PBEsol run on Pd3La (P63/mmc, #194) finished: lowest ω_opt(Γ) (< 0 if imaginary) = 57.13 cm-1
PET-MAD-S 1.6 (machine-learned potential) run on Cu3Ti2Hf2 (P3m1, #156) finished: lowest ω_opt(Γ) (< 0 if imaginary) = 98.99 cm-1
LDA run on Y2N3 (P-3m1) finished: lowest ω_opt(Γ) (< 0 if imaginary) = 99.99 cm-1
HSE06+D3 run on COTe (R3m, #160), at 2 GPa finished: lowest ω_opt(Γ) (< 0 if imaginary) = 101.0 cm-1
SevenNet-0 (machine-learned potential) run on BiTi2Zr2Sb (I4mm, #107) finished: lowest ω_opt(Γ) (< 0 if imaginary) = 67.79 cm-1
CHGNet 0.3.0 (machine-learned potential) run on Al2PAs (P-4m2) finished: lowest ω_opt(Γ) (< 0 if imaginary) = 15.22 cm-1
BEEF-vdW run on SnCr3 (Pm-3n, #223) finished: lowest ω_opt(Γ) (< 0 if imaginary) = 90.30 cm-1
MACE-MPA-0 (machine-learned potential) run on SnBa2As2 (Immm, #71) finished: lowest ω_opt(Γ) (< 0 if imaginary) = 54.62 cm-1
EAM (force field) run on Co2Fe7 (P-3m1, #164) finished: lowest ω_opt(Γ) (< 0 if imaginary) = 123.7 cm-1
PET-MAD-S 1.6+D3(BJ) (machine-learned potential) run on SnTeSe4 (C2/m, #12) finished: lowest ω_opt(Γ) (< 0 if imaginary) = 58.25 cm-1
SevenNet-0 (machine-learned potential) run on Au5PtRuFe (Pmm2, #25) (remark: doubtful: it relaxed to a cell whose proportions differ from the given one's by over 8%) finished: lowest ω_opt(Γ) (< 0 if imaginary) = 37.09 cm-1
LDA run on Hg6TeS5 (P31m, #157) finished: lowest ω_opt(Γ) (< 0 if imaginary) = 20.48 cm-1
PBEsol run on Ti3Te2Se (R32, #155) finished: lowest ω_opt(Γ) (< 0 if imaginary) = 126.6 cm-1
EAM (force field) run on Al5FeCu4 (P4/mmm, #123) finished: lowest ω_opt(Γ) (< 0 if imaginary) = 66.98 cm-1
MACE-MPA-0 (machine-learned potential) run on NiMoNb2 (P4/mmm, #123) finished: lowest ω_opt(Γ) (< 0 if imaginary) = 97.39 cm-1
HSE06 run on Al4NiCoIr2 (P4mm, #99) finished: lowest ω_opt(Γ) (< 0 if imaginary) = 89.55 cm-1
SevenNet-l3i5 (machine-learned potential) run on Ir2Ag3Ti3 (R-3m, #166) finished: lowest ω_opt(Γ) (< 0 if imaginary) = -88.71 cm-1
PET-OMat-S (machine-learned potential) run on RuGe4 (P3121, #152) finished: lowest ω_opt(Γ) (< 0 if imaginary) = 76.34 cm-1
LDA run on Al2Co5Ni (I4/mmm) finished: lowest ω_opt(Γ) (< 0 if imaginary) = 53.43 cm-1
PET-OMat-S (machine-learned potential) run on GaAg2Ni3 (Cmmm, #65) finished: lowest ω_opt(Γ) (< 0 if imaginary) = 11.48 cm-1
PBEsol run on Ru2Ni2Ti2ZrHf (P-4m2, #115) finished: lowest ω_opt(Γ) (< 0 if imaginary) = 70.78 cm-1
SevenNet-0 (machine-learned potential) run on Cu2DyLaSi2 (P-3m1, #164) finished: lowest ω_opt(Γ) (< 0 if imaginary) = 71.75 cm-1
r2SCAN+D3(BJ) run on C10H10Cl2CdN6O2 (P-1), at 3 GPa finished: lowest ω_opt(Γ) (< 0 if imaginary) = 30.30 cm-1
SevenNet-l3i5 (machine-learned potential) run on InKSe2 (R-3m, #166) finished: lowest ω_opt(Γ) (< 0 if imaginary) = 77.21 cm-1
SevenNet-l3i5 (machine-learned potential) run on PbCo2F6 (P-31m) finished: lowest ω_opt(Γ) (< 0 if imaginary) = 82.44 cm-1
PBEsol run on Al3Mn4Ta (P4/mmm, #123) finished: lowest ω_opt(Γ) (< 0 if imaginary) = 97.36 cm-1
MACE-MPA-0 (machine-learned potential) run on PbMg7 (P-6m2, #187) finished: lowest ω_opt(Γ) (< 0 if imaginary) = 71.35 cm-1
BEEF-vdW run on Ga3InAs3Sb (P3m1, #156) finished: lowest ω_opt(Γ) (< 0 if imaginary) = 27.24 cm-1
MACE-MPA-0+D3(BJ) (machine-learned potential) run on Nb2Mg3O8 (C2/m, #12) finished: lowest ω_opt(Γ) (< 0 if imaginary) = 117.3 cm-1
BLYP run on Mg5Na (P6/mmm, #191) finished: lowest ω_opt(Γ) (< 0 if imaginary) = 38.87 cm-1
PET-MAD-S 1.6+D3(BJ) (machine-learned potential) run on CsKLiSb (P21/m) finished: lowest ω_opt(Γ) (< 0 if imaginary) = 44.31 cm-1
PET-MAD-S 1.6 (machine-learned potential) run on HgCd6S3Te4 (R3m, #160) finished: lowest ω_opt(Γ) (< 0 if imaginary) = 13.84 cm-1